DFT results

We ran rev-vdW-DF2 on the band of the bend of OH bonded to Si (mixed with the Si-O stretch of OH bonded to Si; motion of the slab's own bonds; the lower in wavenumber of 2 such; one mode per cell) at the reacting site after the step Y-O-H* + HfCl4 → Y-O-HfCl3* + HCl (earlier: YCp3 binds at O-H and loses Cp as CpH, then H2O replaces the grafted group's Cp with OH, releasing CpH (twice)) on hydroxylated α-cristobalite SiO2(101) (single silanols, 4.9 OH/nm²) (A_cell = 1.6 nm²) (remark: such values missed their lab check in r2SCAN+rVV10; one OH had gained or lost an atom beforehand, which the equation doesn't show; the product may have lower forms; less sure, as it couples to atoms that were held) and found that its harmonic vibrational frequency is 844 1/cm.